Simulation summary

At the transition-state theory on rev-vdW-DF2//r2SCAN+rVV10 level, the reaction [C5H7O2]* + MoF6 → F* + [C5H7O2]MoF5* at a full inhibitor layer of acetylacetone (enol) (bound by Hacac → C5H7O2* + H*; 0.7 per nm²) on a-SiO<sub>2</sub> (4.1 OH/nm²) (1.45 nm² periodic slab, gas held at 10 Pa) (remark: not checked against measurements; an unconfirmed saddle; one patch of a glass that a learned potential made; the slab has a lower form; with estimated vibrations) shows a log10 of the surface reaction rate constant relative to the adsorbed state, k in s⁻¹, T = 400 °C of 4.5.